Simulation summary

With DFT (PBEsol), we obtain for the (11-20) surface of In4AlAs2Sb3 (R3m) (4.5 Å film) an ionization energy of 5.05 eV. With DFT (PBE), we obtain for the Mg2PBr(11-20) surface (No. 160) (4.2 Å slab) an ionization energy of 5.32 eV.